Calculated properties

CuInAl3GaS8 (R3m) / SevenNet-0 (machine-learned potential) / atomic volume: 18.9 Å³ per atom
CaMgY4O8 (Amm2) / MACE-MPA-0+D3(BJ) (machine-learned potential) / atomic volume: 13.7 Å³ per atom
Pd3TeSe (R3) / PET-OMat-S (machine-learned potential) / atomic volume: 20.6 Å³ per atom
Sc-Pd-Au-Ag compound Sc2PdAuAg2 (Amm2) / BEEF-vdW / atomic volume: 18.9 Å³ per atom